Computed values

* a shorted capacitor of polar (Pca21) Hf0.5Zr0.5O2 (001) between W(110) electrodes, 8 cation planes thick, ordered alloy, bcc W strained to fit the film, abrupt single-domain model, polarization counted from cubic fluorite, with 1/2 H added for each outermost cation at its top interface, polarized away from the top interface: PBEsol on r2SCAN+rVV10 geometries (remark: not checked against measurements; includes any change in the interface's reconstruction) energy change from the stoichiometric interface (relative to H2 at 0 K, uncorrected) -0.48 eV per H added